Calculated properties

Q: What does HSE06 give for the (110) surface plane of Ba-Sr-Pd-Ag compound BaSrPdAg in F-43m, no. 216 (t_film = 10.8 Å)?
A: The E_vac − E_F is 2.2 eV.

Task: estimate the r2SCAN result for a Co dopant on a Cu site (Co_Cu) in Cu-Al compound CuAl6 in I4/mmm, no. 139 (1/5 substitution).
Answer: ΔE_sub -0.7 eV

Q: What does HSE06+D3(BJ) give for a vanadium dopant on a Ta site in 1T-S2Ta in P-3m1, no. 164 (1/9 substitution)?
A: The ΔE_sub is -0.3 eV.

Q: What does Hartree-Fock give for CuAuInAlTe4 in I-4?
A: The formation energy referenced to the I-42m phases of Cu2InAlTe4 and Au2InAlTe4 is -1.967 meV/atom.

Task: estimate the HSE06 result for a W dopant on an As site (W_As) in tetragonal ADA (AsH6NO4) (1/4 substitution) (remark: doubtful: the cell's symmetry or starting geometry may have kept it from a lower structure).
Answer: max. atomic spin moment m_s 0.158 Bohr magnetons

Q: What does vdW-DF3-opt2 give for a neutral Sb vacancy in Au2Ga2Sb in P63/mmc (30-atom cell, from the pure elements) (remark: doubtful: it includes the strain energy of another functional's geometry)?
A: The ΔE_f is 0.7 eV.

Task: estimate the SOGGA result for a neutral Ge vacancy (site 2 of 3) in La2PdCu3Ge4 in P-4m2 (30-atom cell).
Answer: mean density of states in a window of roughly ±0.4 eV centred on E_F 0.465 states/eV per atom

Task: estimate the MEAM (force field) result for the Ni-Mn-Fe compound Ni6MnFe5 in Cm, no. 8.
Answer: volume per atom 12 Å^3/atom

Q: What does PET-OMAD-S (machine-learned potential) give for the (110) surface of Ta3W2Ru in P4/mmm (6.8 Å film)?
A: The specific surface energy is 3.0 J/m².

Task: estimate the HSE06 result for neutral Mg on the Ag site (Mg_Ag) in Mg-Y-Ag compound MgY2Ag in Fm-3m, no. 225 (32 atoms per supercell).
Answer: mean density of states in a window of roughly ±0.4 eV centred on E_F 0.716 states/eV per atom

Task: estimate the HSE06 result for Al3Cu2NiSc2Zr in Amm2, no. 38.
Answer: mean density of states in a window of roughly ±0.4 eV centred on E_F 0.396 states/eV per atom

Task: estimate the HSE06 result for an O dopant on a Br site (O_Br) in Br2Cl2Cs2Pt in Pmm2, no. 25 (1/8 substitution).
Answer: a 4.820 angstrom, b 7.645 angstrom, unit-cell parameter c 7.662 angstrom, average distance from the dopant atom to the nearest neighboring atom 1.861 angstrom and volume change per atom -1.889 %